Calculated properties

Hf2Ga3/gallium arsenide (110) Schottky contact by r2SCAN -> interface energy 0.85 J/m²
Ti8C5(01-12) [R-3m] on top of tantalum nitride (11-20) [P-62m] by r2SCAN+rVV10 -> shortest distance across 1.50 Å
barium(110)/barium oxide (001) (rock salt structure) interface by r2SCAN+rVV10 with HSE06 band edges -> electron barrier -0.20 eV
antimony/aluminum antimonide (001) Schottky contact by r2SCAN with HSE06 band edges (remark: this method failed a lab check: a barrier's change between two contacts on one III–V crystal; this method failed a lab check: a barrier's change between two nitrides or other such compounds on Si or Ge) -> electron barrier 0.63 eV, hole barrier 0.95 eV
1L MoSi2N4 contacted by tungsten(111) by r2SCAN+rVV10 with HSE06 band edges (remark: this method failed a lab check: a barrier's change between two contacts, against spectra) -> electron barrier 0.041 eV, hole barrier 2.336 eV
nickel disilicide/diamond(111) Schottky contact by r2SCAN -> interface energy 2.89 J/m²
InAs1−xSbx (x = 0.25)–GaAs1−xSbx (x = 0.875) heterointerface grown on InAs(001) by HSE06 + spin-orbit coupling -> electron barrier from the first layer into the second 0.677 eV, hole barrier from the first layer into the second -0.253 eV, theoretical first layer's gap 0.063 eV, theoretical second layer's gap 0.487 eV
4H-SiC covered by a-Ta0.6Zr0.4O2.3 by r2SCAN with hybrid band edges (remark: a learned potential made the glass; this method failed a lab check: barrier for electrons) -> electron barrier 0.312 eV